Computed values

Within DFT-PBE, Zn substituting for In in YScInN3 (Imm2) (1 in 5) is found to have a substitution energy of 1.03 eV.
Within DFT-PBEsol, LiSbTe2 (P-3m1) is found to have a lattice constant a of 4.265 Å and a lattice constant c of 6.969 Å.
MgAg2 (Immm) was studied in DFT (LDA), where its transverse speed of sound in a polycrystal equals 1.863 km/s and its elastic Debye temperature equals 245.2 K.
Neutral H in an interstitial position in ordered ZnS0.5Te0.5 (P3m1) (supercell of 36 atoms) was studied in DFT-PBEsol, where its largest shift of a host atom equals 0.942 Å.
Within HSE06@PBE, Cd3F2Br2Cl2 (Fmmm) is found to have a calculated band gap of 3.55 eV.
Within PBE+D3, the (010) surface of In2GaPAs2 (Imm2) (4.2 Å film) (remark: doubtful: it includes the strain energy of another functional's geometry) is found to have a surface energy of 0.62 J/m2.
A two-dimensional (2D) nanosheet of ordered TlCl0.5I0.5 (Amm2) (1 layer thick) was studied in DFT (LDA), where its calculated band gap equals 2.02 eV.
A Si dopant on a Ga site (site 1 of 4) in ordered GaTe0.25Se0.5S0.25 (P3m1) (on 1 of 16 sublattice sites) was studied in MACE-MPA-0 (machine-learned potential) (remark: doubtful: it includes the strain energy of another functional's geometry), where its substitution energy equals 0.71 eV.